Computed values

- InGa5BP7 (space group R3m), on the lattice of InGa5BAs7: r2SCAN meta-GGA (remark: without LO-TO splitting) highest-frequency Γ mode without LO–TO splitting 661 cm-1
- In₂S (space group P3̄m1, No. 164): MS2 (remark: doubtful) density of states N(E) averaged over approximately EF ± 0.4 eV 0.335 states/eV per atom